Simulation summary

| crystal | symmetry | system | theory | theoretical energy gap [eV] | measured |
|---|---|---|---|---|---|
| 3R-MoS2 | - | two-dimensional (2D) nanosheet, 2 monolayers | PBE+rVV10L | 1.3 | - |
| hexagonal close-packed Pd (10-10) | - | 11.8 Å thick film | GGA-PBE | 0.0 | bulk Pd (Fm-3m): band gap 0 eV (a metal, no gap) |
| CdZn2S2Se | Imm2 | (100) surface, 8.0 Å film | HSE06@PBE | 2.8 | - |
| beta-Si3N4 (0001) | - | 4.4 Å thick film | WC | 1.2 | bulk Si3N4 (amorphous): band gap 5.0 eV (approximate value) |